Q: What does DFT (PBEsol) give for the (100) surface of rutile-type ZrO2 (space group P42/mnm) (12.3 Å film)?
A: The ionization energy is 7.5 eV.

Q: What does PBE0@PBE give for In4GaAlN6 (space group Cm)?
A: The calculated band gap is 2.2 eV.

Task: estimate the PW91 result for the Al_Sb defect in Pd2InSb (space group P4/mmm, no. 123) (25% Al doping).
Answer: density of states within about 0.4 eV of the Fermi level 0.343 states/eV per atom

Task: estimate the HSE06@PBE result for an isolated sheet of BiTeI (space group P3m1, no. 156) (3 layers thick) (remark: doubtful).
Answer: ionization energy 6.1 eV

Task: estimate the DFT (PBEsol) result for In4YGaAl6N12 (space group P1, no. 1) (remark: doubtful).
Answer: hole mass (harmonic mean over directions) 1.721 m_e

Task: estimate the DFT (LDA) result for a sheet of BiSc3SeTe5 (space group Cm) (2 layers).
Answer: cleavage energy 0.3 J/m²

Task: estimate the HSEsol result for the (010) surface of SiO2 (space group Pna2_1, no. 33) (slab thickness = 14.2 Å).
Answer: ionization energy 9.4 eV
Measurements on SiO2 (amorphous) find an ionisation energy of 9.4 eV.

Q: What does optB88-vdW give for a neutral Ga interstitial in Ga4TeSe2S (space group P3m1) (48-atom cell, from the pure elements) (remark: doubtful: it includes the strain energy of another functional's geometry)?
A: The formation energy is 1.7 eV.

Task: estimate the PBE+D3(BJ) result for TaW3S6Te2 (space group P3m1, no. 156).
Answer: lattice constant a 3.231 Å and lattice constant c 25.29 Å

Q: What does DFT (LDA) give for Na2PdI2Br4 (space group I4/mmm, no. 139)?
A: The volume is 29 Å³ per atom.

Task: estimate the HSE06@PBE result for a sheet of Hf3SSe5 (space group Cm) (2 layers).
Answer: electron affinity 4.7 eV

Q: What does r2SCANh give for Sn3GeSi2N8 (space group Pm, no. 6)?
A: The calculated widest gap near the Fermi level is 2.426 eV and the calculated gap between filled and empty levels is 2.426 eV.

Task: estimate the hybrid DFT (HSE06) result for the (110) surface of zinc-blende AlP (space group F-43m) (9.7 Å film).
Answer: calculated smallest direct gap 1.990 eV
Experiment gives bulk AlP (F-43m) a smallest direct gap of 3.6 eV (298 K).

Task: estimate the HSEsol result for an isolated sheet of GeBi2Se2Te2 (space group R3m, no. 160) (1 layer thick) (remark: doubtful).
Answer: ionization energy 5.1 eV

Q: What does PBE+D3(BJ) give for Cu6TeS2Se3 (space group P3m1, no. 156) (remark: doubtful: it includes the strain energy of another functional's geometry)?
A: The energy of mixing from Cu2SSe and Cu2TeSe in the P3m1 structure is 17.71 meV/atom.

Q: What does SevenNet-0 (machine-learned potential) give for a sheet of MoReS4 (space group Cm) (1 layer) (remark: doubtful: it includes the strain energy of another functional's geometry)?
A: The formation energy is -0.7 eV per atom.